antipolar orthorhombic (Pbca) HfO2 with Al on 12.5% of the cation sites and compensating vacancies on 3.12% of the O sites, with the dopants clustered on neighbouring sites, stress-free, Hf28Al4O62 cell by r2SCAN+rVV10 -> Al effective coordination number 5.2, mean bond distance of Al to its bonded neighbours 1.923 Å, Hf effective coordination number 6.7, mean bond distance of Hf to its bonded neighbours 2.125 Å, O effective coordination number 3.3, mean bond distance of O to its bonded neighbours 2.094 Å
wurtzite AlN with Sc on 33.3% of the cation sites, (0001) film at +2% biaxial strain, one quasi-random Al32Sc16N48 cell by r2SCAN+rVV10 -> Al effective coordination number 4.0, mean bond distance of Al to its bonded neighbours 1.920 Å, Sc effective coordination number 4.1, mean bond distance of Sc to its bonded neighbours 2.096 Å, N effective coordination number 3.8, mean bond distance of N to its bonded neighbours 1.960 Å
co-substituted orthorhombic HfO2 (space group Pbcn, No. 60) with cation-site occupancies of 12.5% Al and 6.25% Ti and 3.12% of the O sublattice unoccupied to balance the charge, stress-free, one quasi-random Hf26Al4Ti2O62 cell by r2SCAN+rVV10 -> Al effective coordination number 5.1, mean bond distance of Al to its bonded neighbours 1.888 Å, Hf effective coordination number 5.7, mean bond distance of Hf to its bonded neighbours 2.074 Å, Ti effective coordination number 5.0, mean bond distance of Ti to its bonded neighbours 1.920 Å
wurtzite-structure Al0.75Sc0.25N with 6.25% anion-site occupancy by oxygen and 2.08% charge-compensating metal-site vacancies, (0001) film at -1% biaxial strain, one quasi-random Al35Sc12N45O3 cell by r2SCAN+rVV10 -> Al effective coordination number 4.0, mean bond distance of Al to its bonded neighbours 1.887 Å, Sc effective coordination number 4.1, mean bond distance of Sc to its bonded neighbours 2.064 Å, N effective coordination number 3.8, mean bond distance of N to its bonded neighbours 1.919 Å